Calculated properties

1. Mo(N(CH3)2)4 adsorbed on Mo(110) precovered with 9.1 O per nm², supercell area of 1.75 nm²: optB88-vdW//rev-vdW-DF2 (remark: the same calculation in rev-vdW-DF2 missed its lab check on clean surfaces; an adsorbed state may be short-lived) change in adsorption energy from the clean surface (positive if weaker) 0.56 eV
2. adsorbed hydrogen atom on a ruthenium (0001) surface already carrying 1.9 cyclopentadienyl ligands per square nanometer, supercell area of 1.59 nm²: r²SCAN+rVV10//rev-vdW-DF2 (remark: the same calculation in rev-vdW-DF2 missed its lab check on clean surfaces; the clean surface's cell may differ in width) change in adsorption energy from the clean surface (positive if weaker) 0.04 eV